Simulation summary

According to DFT-PBEsol, the (100) surface of EuFeO3 in Pnma (10.7 Å film) (remark: not the ground state) has a surface energy γ of 1.08 J/m^2.